Computed values

crystal, system, functional, remark, result
"TiCl4 at the H-terminated 4H-SiC(0001) surface, one H atom per topmost Si", "not dissociated, surface concentration 1.02E14 cm-2", ωB97M-V//r2SCAN+rVV10, not checked against measurements, adsorption energy (negative if bound) -0.39 eV
InMe3 adsorbed on α-cristobalite SiO2(101) with 2.4 OSiMe3 and 2.4 OH per nm², "not dissociated, surface concentration 0.61E14 cm-2", RPA@PBEsol//r2SCAN+rVV10, "not checked against measurements; distant slab atoms move, so it may depend on the cell's size; one of several forms of this termination", adsorption energy (negative if bound) -0.36 eV
"EtCOOH adsorbed on fluorinated α-Al2O3(0001), with 15.3 bridging F per nm²", "not dissociated, surface concentration 0.73E14 cm-2", ωB97M-V//r2SCAN+rVV10, not checked against measurements, adsorption energy (negative if bound) -0.38 eV
"AlMe2Cl adsorbed on hydroxylated bixbyite Y2O3(111), with 3.1 bridging OH per nm²", "coverage 0.52 per nm², intact", RPBE-D3//r2SCAN+rVV10, "not checked against measurements; counts from the monomer, though the vapour can be largely dimers", adsorption energy (negative if bound) -2.89 eV
adsorbed CH3CHCH2 on Al-terminated RuAl(100), -, r2SCAN+rVV10//rev-vdW-DF2, the same calculation in rev-vdW-DF2 missed its lab check, adsorption energy (negative if bound) -0.72 eV; formation energy (against CH4(g) and H2(g)) 2.45 eV
C2H6 adsorbed on bare monoclinic ZrO2(-111), "coverage 0.75 per nm², intact", RPBE-D3//r2SCAN+rVV10, -, adsorption energy (negative if bound) -0.35 eV
"EtI adsorbed on diamond(100)-(2×1), with one H on each dimer atom", "not dissociated, surface concentration 0.99E14 cm-2", r2SCAN+rVV10, not checked against measurements, adsorption energy (negative if bound) -0.37 eV
CO2 on O-precovered Ir(111) (9.7 O/nm²), simulation cell of 1.03 nm² in the surface plane, RPBE//rev-vdW-DF2, the same calculation in rev-vdW-DF2 missed its lab check on clean surfaces; the search may have missed a lower arrangement of the layer, adsorption energy (negative if bound) 0.11 eV; change in adsorption energy from the clean surface (positive if weaker) 0.01 eV
SiF2 on the bare TiN(100) surface, "not dissociated, surface concentration 0.86E14 cm-2", vdW-DF2, the same calculation in r2SCAN+rVV10 missed its lab check, adsorption energy (negative if bound) -1.44 eV
"EtOH adsorbed on Si(111), with one H on each top Si atom", "not dissociated, surface concentration 0.87E14 cm-2", RPA+rSE@PBEsol//r2SCAN+rVV10, not checked against measurements, adsorption energy (negative if bound) -0.22 eV
HCl on clean Ru(0001), "not dissociated, surface concentration 0.99E14 cm-2", rev-vdW-DF2, "the same calculation in r2SCAN+rVV10 missed its lab check; at best metastable, as a reacted form is lower in r2SCAN+rVV10", adsorption energy (negative if bound) -0.36 eV
SiF2 on O-precovered Mo(110) (10.7 O/nm²), simulation cell of 1.12 nm² in the surface plane, RPBE//rev-vdW-DF2, "the same calculation in rev-vdW-DF2 missed its lab check on clean surfaces; the layer rearranges into a higher form than its reference, and a lower one may exist; the layer has a lower arrangement that the search missed", adsorption energy (negative if bound) -1.13 eV; change in adsorption energy from the clean surface (positive if weaker) 0.80 eV
ring fragment cyclo[CH2CH2CH2CH2CHCH] adsorbed on the Si-terminated Mo3Si(110) facet, -, rev-vdW-DF2, this method missed its lab check, adsorption energy (negative if bound) -0.63 eV; formation energy (against CH4(g) and H2(g)) 4.60 eV
"AlMe2Cl adsorbed on fluorinated anatase TiO2(001), with 4.7 terminal F per nm²", "not dissociated, surface concentration 0.78E14 cm-2", r2SCAN+rVV10, "not checked against measurements; the real surface's reconstruction is left out; counts from the monomer, though the vapour can be largely dimers", adsorption energy (negative if bound) -1.66 eV
"InCp adsorbed on fluorinated bixbyite In2O3(111), with 10.1 F per nm²", "not dissociated, surface concentration 0.56E14 cm-2", rev-vdW-DF2//r2SCAN+rVV10, not checked against measurements; one of several forms of this termination; a bond of the surface opens, adsorption energy (negative if bound) -1.29 eV
"tricarbonyl(2,3-dimethylbutadiene)ruthenium adsorbed on bare W(110)", "not dissociated, surface concentration 0.88E14 cm-2", vdW-DF2, "the same calculation in r2SCAN+rVV10 missed its lab check; at best metastable, as a reacted form is lower in r2SCAN+rVV10", adsorption energy (negative if bound) -2.40 eV
"Mo2N(001) slab (β phase, Mo/N termination) with NH3 adsorbed", -, r2SCAN+rVV10//rev-vdW-DF2, the same calculation in rev-vdW-DF2 missed its lab check; the program warned about an electronic state, adsorption energy (negative if bound) -1.35 eV
"atomic O adsorbed on hydroxylated monoclinic HfO2(-111), with 2.3 terminal OH, 2.3 bridging OH and 2.3 H2O per nm²", surface concentration 0.76E14 cm-2, ωB97M-V//r2SCAN+rVV10, not checked against measurements, adsorption energy (negative if bound) -2.31 eV; adsorption energy (against half a free O2 molecule) 0.36 eV
TaBr4(ads) on nitrogen-terminated ε-TaN(10-11), -, r2SCAN+rVV10//rev-vdW-DF2, "the same calculation in rev-vdW-DF2 missed its lab check; some starts fell apart, so it may be short-lived", "adsorption energy (negative if bound) -5.73 eV; formation energy (against Ta(s), HBr(g) and H2(g)) -8.38 eV"
"Co2(CO)8/CoSi2(111), clean surface, Si-Co-Si trilayer termination", "not dissociated, surface concentration 0.91E14 cm-2", vdW-DF2, "not checked against measurements; at best metastable, as a reacted form is lower in r2SCAN+rVV10", adsorption energy (negative if bound) 0.08 eV
"HCOOH adsorbed on hydroxylated hexagonal La2O3(0001), with 10.0 OH per nm²", "coverage 0.83 per nm², intact", rev-vdW-DF2//r2SCAN+rVV10, "not checked against measurements; one of several forms of this termination; the surface is metastable, as it has a lower form; at best metastable, as a reacted form is lower in r2SCAN+rVV10; a bond of the surface opens", adsorption energy (negative if bound) -0.48 eV
"Hf(NMe2)4 adsorbed on GaN(0001), with NH2 on three in four of the top Ga atoms and NH3 on the rest", "not dissociated, surface concentration 0.95E14 cm-2", ωB97M-V//r2SCAN+rVV10, not checked against measurements; the slab has an unscreened polarization field, adsorption energy (negative if bound) -0.82 eV
C2H6 on Rh(211), -, r2SCAN+rVV10//rev-vdW-DF2, the same calculation in rev-vdW-DF2 missed its lab check; the slab's lower magnetic state isn't used, adsorption energy (negative if bound) -0.56 eV; formation energy (against CH4(g) and H2(g)) 0.25 eV
adsorbed SiH2Br2 on Si-terminated NbSi2(10-12), -, optB88-vdW//rev-vdW-DF2, "the same calculation in rev-vdW-DF2 missed its lab check; some starts fell apart, so it may be short-lived", "adsorption energy (negative if bound) -0.90 eV; formation energy (against HBr(g), SiH4(g) and H2(g)) -2.47 eV"
CH3OH adsorbate on a Ni/Si-terminated NiSi(010) slab (bulk axes b < a < c), -, rev-vdW-DF2, this method missed its lab check, "adsorption energy (negative if bound) -0.86 eV; formation energy (against CH4(g), H2O(g) and H2(g)) 0.31 eV"
Si2Cl6 adsorbed on bare InP(110), "coverage 0.68 per nm², intact", RPBE-D3//r2SCAN+rVV10, "the same calculation in r2SCAN+rVV10 missed its lab check; at best metastable, as a reacted form is lower in r2SCAN+rVV10", adsorption energy (negative if bound) -0.86 eV
ZnEt2 adsorbed on β-Si3N4(0001) with 6.0 NH2 and 6.0 NH per nm², "not dissociated, surface concentration 0.67E14 cm-2", rev-vdW-DF2//r2SCAN+rVV10, not checked against measurements, adsorption energy (negative if bound) -0.52 eV
C2H4 on Si/Ti-terminated Ti5Si3(0001), -, r2SCAN+rVV10//rev-vdW-DF2, "the same calculation in rev-vdW-DF2 missed its lab check; run without spin, with rev-vdW-DF2's change with spin added; the program warned about an electronic state", adsorption energy (negative if bound) -2.11 eV; formation energy (against CH4(g) and H2(g)) 0.50 eV
Br/monolayer MoS2 (freestanding), surface concentration 0.72E14 cm-2, HSE06-D3//r2SCAN+rVV10, not checked against measurements, adsorption energy (negative if bound) -0.73 eV; adsorption energy (against half a free Br2 molecule) 0.43 eV
SiI3N(C(CH3)(NCH3))(CH3) adsorbed on Si-terminated IrSi(011) (axes b < a < c), -, rev-vdW-DF2, "this method missed its lab check; a lower, chelated state may have been missed", "adsorption energy (negative if bound) -1.49 eV; formation energy (against CH4(g), NH3(g), SiH4(g), HI(g) and H2(g)) 0.34 eV"
H2 on an isolated monolayer of WSe2, "not dissociated, surface concentration 0.66E14 cm-2", HSE06-D3//r2SCAN+rVV10, not checked against measurements, adsorption energy (negative if bound) -0.07 eV
AlCl3 on the bare InAs(110) surface, "not dissociated, surface concentration 0.64E14 cm-2", RPBE-D3//r2SCAN+rVV10, "the same calculation in r2SCAN+rVV10 missed its lab check; counts from the monomer, though the vapour can be largely dimers", adsorption energy (negative if bound) -1.81 eV